Calculated properties

Calculations on a two-dimensional crystal of InTe (+2% in-plane biaxial strain) with GGA-PBE yield a hole effective mass m_h* harmonically averaged over directions of 2.107 m0, a ΔE vs. the undeformed cell of 4.703 meV per atom and an average in-plane stress (tensile positive) of 0.958 N/m.

With GGA-PBE, we obtain for MnGe3SSe3 [R3m] (remark: doubtful: the gap is so narrow that the bands may be inverted) a hole effective mass m_h* harmonically averaged over directions of 0.064 m0.

With GGA-PBEsol, we obtain for MgNb2O6 [P42/mnm] (-1% biaxial strain in the (001) plane) a hole effective mass m_h* harmonically averaged over directions of 1.831 m0, a ΔE vs. the undeformed cell of 2.468 meV per atom and a mean in-plane stress (negative in compression) of -3.167 GPa.

Calculations on MgGeO3 [R-3] (constrained to the MgSiO3 lattice) with GGA-PBE yield a hole effective mass m_h* harmonically averaged over directions of 1.558 m0.

Calculations on LaScNb2O8 [I-4] (under uniaxial strain of -1.5% in the [001] direction) with GGA-PBE yield a hole effective mass m_h* harmonically averaged over directions of 1.720 m0.

Calculations on a two-dimensional crystal of ScBCO with GLLB-SC yield a hole effective mass m_h* harmonically averaged over directions of 0.502 m0.

Calculations on Zr3Si3N8 [C2] with GGA-PBEsol (remark: doubtful) yield a hole effective mass m_h* harmonically averaged over directions of 1.435 m0.

Calculations on GeSi2O6 [C222] (+1% strain along [100], no Poisson relaxation) with r²SCAN (remark: doubtful) yield a hole effective mass m_h* harmonically averaged over directions of 2.795 m0.